Computed values

According to ωB97M-V//ωB97X-D3(BJ), Mg(NH2)⁺ formation from gas-phase MgF(NH2) (e⁻ + MgF(NH2) → Mg(NH2)⁺ + F + 2e⁻) (remark: not checked against measurements) has a thermodynamic threshold (T = 0 K) of 13.11 eV. At the PBE0-D3(BJ)//ωB97X-D3(BJ) level, the formation of the CBr2⁺/I⁻ ion pair in electron collisions with free CBr2I molecules (remark: not checked against measurements) shows a thermodynamic threshold (T = 0 K) of 7.60 eV. According to r2SCAN-D4//ωB97X-D3(BJ), the gas-phase ion-pair formation e⁻ + GaPhCl2 → GaPhCl⁺ + Cl⁻ + e⁻ (remark: not checked against measurements) has a thermodynamic threshold (T = 0 K) of 7.66 eV. At the ωB97M-V//ωB97X-D3(BJ) level, the gas-phase dissociative electron attachment e⁻ + Ni(acac) → Ni + acac⁻ (acac: acetylacetonato) (remark: not checked against measurements) shows a thermodynamic threshold (T = 0 K) of 1.33 eV. At the ωB97M-V//ωB97X-D3(BJ) level, the gas-phase dissociative ionization e⁻ + GaCl2(OtBu) → GaCl2 + OtBu⁺ (rearranged) + 2 e⁻ (remark: not checked against measurements) shows a thermodynamic threshold (T = 0 K) of 9.54 eV. At the B2GP-PLYP-D3(BJ)//ωB97X-D3(BJ) level, the gas-phase dissociative ionization e⁻ + pyridine → C5H4N (SMILES [c]1ccncc1) + H⁺ + 2 e⁻ (remark: this method's mean absolute error is over its lab check's limit) shows a thermodynamic threshold (T = 0 K) of 18.32 eV. According to r2SCAN-D4//ωB97X-D3(BJ), the gas-phase dissociative electron attachment e⁻ + AuMe(PF3) → Au(PF3)⁻ + CH3 (remark: not checked against measurements) has a thermodynamic threshold (T = 0 K) of 1.06 eV. According to B2GP-PLYP-D3(BJ)//ωB97X-D3(BJ), the gas-phase dissociative ionization e⁻ + SiMe2(NHSiMe3) → SiMe2⁺ + NHSiMe3 + 2 e⁻ (remark: not checked against measurements) has a thermodynamic threshold (T = 0 K) of 11.45 eV.